DFT-r2SCAN predicts that Ba2Eu2InGa3Al4 (I4mm) has a lowest optical phonon at the zone centre (negative if imaginary) of 58.10 cm⁻¹. rVV10 predicts that HfTe2 (P6_3mc) (under 1.5 GPa) has a lowest optical phonon at the zone centre (negative if imaginary) of 20.98 cm⁻¹. DFT-PBEsol predicts that CsAcSeTe (R3m) has a lowest optical phonon at the zone centre (negative if imaginary) of 48.18 cm⁻¹. PBEsol+D3(BJ)-ATM+SOC gives ordered In0.5Al0.5Sb (P-4m2) a lowest optical phonon at the zone centre (negative if imaginary) of 32.48 cm⁻¹. PET-MAD-S 1.6 (machine-learned potential) predicts that HfZrRuZn (I4/mmm) (on the lattice of HfNbRuZn) (remark: doubtful: it relaxed to a cell whose proportions differ from the given one's by over 8%) has a lowest optical phonon at the zone centre (negative if imaginary) of 95.03 cm⁻¹. DFT-r2SCAN predicts that In2Al2NP3 (Amm2) has a lowest optical phonon at the zone centre (negative if imaginary) of 56.06 cm⁻¹. SOGGA gives RaCaSe2 (R-3m) a lowest optical phonon at the zone centre (negative if imaginary) of 81.65 cm⁻¹. DFT-PBEsol predicts that CaNi2InZn2 (P-3m1) (constrained to the CaNi2AgZn2 lattice) has a lowest optical phonon at the zone centre (negative if imaginary) of 102.5 cm⁻¹. PET-MAD-S 1.6 (machine-learned potential) gives HgZn5S6 (C222) a lowest optical phonon at the zone centre (negative if imaginary) of 42.02 cm⁻¹, a mean lattice thermal conductivity at 300 K of 3.178 W/(m K) and a mean lattice thermal conductivity at 300 K with a single isotope of each element of 3.265 W/(m K). MACE-MPA-0 (machine-learned potential) predicts that MgGa2HfO6 (R3) has a lowest optical phonon at the zone centre (negative if imaginary) of 119.6 cm⁻¹. DFT-PBEsol gives CoCu2Al (Pmmm) a lowest optical phonon at the zone centre (negative if imaginary) of 177.0 cm⁻¹, an electron-phonon coupling constant λ of 0.202 and an electrons' mean free path at 300 K of 13.11 nm. DFT-r2SCAN predicts that ZnLu2O4 (Fd-3m) has a lowest optical phonon at the zone centre (negative if imaginary) of 43.17 cm⁻¹. DFT-r2SCAN gives MgAl2SnO6 (R3) (biaxial ε∥ = +0.5%, (0001) plane) a lowest optical phonon at the zone centre (negative if imaginary) of 222.6 cm⁻¹, a mean electronic relative permittivity of 3.412, a long-wavelength refractive index (mean over directions) of 1.847 and a birefringence (extraordinary less ordinary index) of -0.042. SevenNet-0 (machine-learned potential) predicts that Pd2PtCu (P4/mmm) (constrained to the Pd2PtAu lattice) has a lowest optical phonon at the zone centre (negative if imaginary) of 49.77 cm⁻¹. DFT-PBEsol gives ScNi2Ga2 (I4/mmm) a lowest optical phonon at the zone centre (negative if imaginary) of 121.2 cm⁻¹. DFT-r2SCAN predicts that BaTiWO6 (P312) has a lowest optical phonon at the zone centre (negative if imaginary) of -103.8 cm⁻¹, a mean electronic relative permittivity of 4.165, a long-wavelength refractive index (mean over directions) of 2.041 and a birefringence (extraordinary less ordinary index) of -0.325.